Crystal; Space group; System; Functional; Energy of formation [eV/atom]
barium cobalt iron oxide (Ba3CoFe2O9); R-3m; -; r2SCAN meta-GGA; -2.18
sodium platinum antimonide (NaPtSb); P4/nmm; spin polarisation off; r2SCAN meta-GGA; -0.47
lithium bismuth oxide (Li5BiO4); P-1; -; r2SCAN meta-GGA; -1.81
UAsN; I4/mmm; -; r2SCAN+rVV10; -1.32
LaCuSe2; P21/c; -; r2SCAN meta-GGA; -1.54
Pb4BiO4(PO4); P-1; -; HSE06+D3; -1.51
YB2C2; I4/mcm; -; r2SCAN meta-GGA; -0.52
intermetallic GdMg4Pd4Ag; P4/m; -; r2SCAN meta-GGA; -0.61